orthorhombic ordered Al₀.₅Ga₀.₅Pd (Cmcm); GGA-PBEsol; ΔHf -0.7 eV/atom
rhombohedral Sc₄Te₃ (R3̄m); vdW-DF2; ΔHf -0.8 eV/atom